First-principles data

PBE run on tetragonal TiHfCN in No. 123 finished: elastic Debye temperature = 659.2 K
r2SCAN run on orthorhombic Li2In in No. 63 finished: elastic Debye temperature = 293.4 K
PBE run on rhombohedral MoTaSi2 in No. 166 finished: elastic Debye temperature = 290.2 K
PBE run on Pb2GeSn in R3m finished: elastic Debye temperature = 129.5 K
PET-MAD-S 1.6 (machine-learned potential) run on monoclinic In3Ga2AlP6 in No. 8 finished: elastic Debye temperature = 356.2 K
PBEsol run on hexagonal ZrN in No. 194, fixed NbN cell finished: elastic Debye temperature = 758.5 K [experiment: unstrained ZrN (Fm-3m): Debye temperature 515 K (calorimetric)]
LDA run on AlB2-type MgB2 in P6/mmm finished: elastic Debye temperature = 1076 K [experiment: Debye temperature 1050 K (calorimetric, specific heat)]
SevenNet-0 (machine-learned potential) run on fcc Al finished: elastic Debye temperature = 377.2 K [experiment: Debye temperature 394 K (fcc, mean value)]